Computed values

1. a-SiO₂ (4.1 OH/nm²), reaction O-H* + Ru(acac)3 → O-Ru(acac)2* + Hacac (Ru(acac)3 = tris(acetylacetonato)ruthenium) at a full inhibitor layer of acetic acid (bound by AcOH + OH* → C2H3O2* + H2O; 3.4 per nm²), less one molecule per cell,, 1.45 nm² supercell, gas pressure 10 Pa: transition-state theory on optB88-vdW//r2SCAN+rVV10 (remark: not checked against measurements; crowded by its periodic images; from a constrained structure, not a true saddle; one patch of a glass that a learned potential made; the slab has a lower form; the top may be a constrained point on the way into the layer; with estimated vibrations) base-10 logarithm of the per-site net rate in s⁻¹ at 150 °C, assuming no competing reactions -10.4, base-10 logarithm of the per-site net rate in s⁻¹ at 250 °C, assuming no competing reactions -7.2, base-10 logarithm of the per-site net rate in s⁻¹ at 350 °C, assuming no competing reactions -6.8